ordered GeS0.5Se0.5, 2D form, -1.2% in-plane biaxial strain by PBE => energy relative to the unstrained cell 2.114 meV/atom, mean in-plane stress, positive in tension -0.658 N/m
rock-salt silver chloride [Fm-3m, cubic], +0.8% biaxial strain parallel to (111) by PBE => energy relative to the unstrained cell 0.223 meV/atom, mean in-plane stress, positive in tension 0.247 GPa
rhombohedral InN5Sc3Y [R3m, rhombohedral], +1.2% biaxial strain parallel to (0001) by PBEsol => energy relative to the unstrained cell 4.471 meV/atom, mean in-plane stress, positive in tension 5.052 GPa
tetragonal yttrium oxide [P-42_1c, tetragonal], +2.4% biaxial strain in (110), no Poisson relaxation by PBEsol => energy relative to the unstrained cell 9.306 meV/atom, mean in-plane stress, positive in tension 3.820 GPa
orthorhombic Ba2MoO8RuSr2 [Amm2, orthorhombic], -1% biaxial strain parallel to (001) by PBE => energy relative to the unstrained cell 2.770 meV/atom, mean in-plane stress, positive in tension -3.064 GPa
In3GaTe2Se2 [P3m1], +1.6% biaxial strain in the (0001) plane by r2SCAN+D3(BJ) => energy relative to the unstrained cell 3.555 meV/atom, mean in-plane stress, positive in tension 1.142 GPa
monoclinic Cd2MgSeTe2 [Cm, monoclinic], +3% [010] uniaxial strain by RPBE => energy relative to the unstrained cell 3.483 meV/atom, uniaxial stress, positive in tension 1.079 GPa
HfWO5 [Pm], +1.5% uniaxial strain along [100] by PBE => energy relative to the unstrained cell 1.166 meV/atom, uniaxial stress, positive in tension 1.896 GPa
trigonal ordered Sn0.125Si0.875 [P3m1, trigonal], +1% biaxial strain parallel to (0001) by GFN1-xTB (tight binding) => energy relative to the unstrained cell 2.002 meV/atom, mean in-plane stress, positive in tension 1.484 GPa
tetragonal O6Sr2TiZr [I4/m, tetragonal], -0.75% [110] uniaxial strain by rigid-ion Morse (force field) => energy relative to the unstrained cell 0.491 meV/atom, uniaxial stress, positive in tension -1.613 GPa
monoclinic CGe9 [Cm, monoclinic], -1.5% biaxial strain parallel to (010) by PET-MAD-S 1.6 (machine-learned potential) => energy relative to the unstrained cell 4.752 meV/atom, mean in-plane stress, positive in tension -2.571 GPa
rhombohedral Mn2O6TiZr [R3, rhombohedral], -1.5% biaxial strain parallel to (0001) by PBE (remark: doubtful: it includes the strain energy of another functional's geometry) => energy relative to the unstrained cell 24.42 meV/atom